at 1550 nm, r2SCAN carried to HSE06's gap by Miller's rule predicts that magnesium hafnate in R3c (wavelength: 1550) has a highest phase-matchable effective SHG coefficient at 1550 nm of 1.03 pm/V, a d_eff²/n³ for phase-matched SHG at 1550 nm of 0.15 pm²/V², a Kurtz–Perry effective NLO coefficient dKP at a fundamental wavelength of 1550 nm of 1.98 pm/V and a largest nonlinear optical coefficient d at 1550 nm with all waves polarised in the same direction of 4.40 pm/V.